DFT results

orthorhombic SrPuO3 (strontium plutonate) (Imma, no. 74)
functional: r²SCAN
formation energy: -3.32 eV/atom

rhombohedral BaCoSi2 (R-3m, no. 166)
functional: r²SCAN
formation energy: -0.42 eV/atom

trigonal CoCuSb2 (P-3m1, no. 164)
functional: r²SCAN
formation energy: 0.00 eV/atom

orthorhombic Ba3FeO5 (Fmmm, no. 69)
functional: r2SCAN+U
formation energy: -2.50 eV/atom

Ag3PdF6 (Fmmm)
functional: r²SCAN
formation energy: -1.26 eV/atom

orthorhombic V6Cr5Ir (Immm, no. 71)
functional: r²SCAN
formation energy: -0.17 eV/atom

orthorhombic Ba2AlSbSe5 (Cmc21, no. 36)
functional: r2SCAN+rVV10
formation energy: -1.48 eV/atom

monoclinic C14H16N2S4 (C2/c, no. 15)
functional: r2SCAN+rVV10
formation energy: -0.01 eV/atom

tetragonal SrY3Mg4 (P4/mmm, no. 123)
functional: r²SCAN
formation energy: -0.06 eV/atom

monoclinic V2Pd5Pt5 (C2/m, no. 12)
functional: r²SCAN
formation energy: -0.34 eV/atom

monoclinic BaCuNpSe4 (P21/m, no. 11)
functional: r2SCAN+rVV10
formation energy: -1.46 eV/atom

triclinic NaSeBr4 (P-1, no. 2)
functional: r2SCAN+rVV10
formation energy: -0.64 eV/atom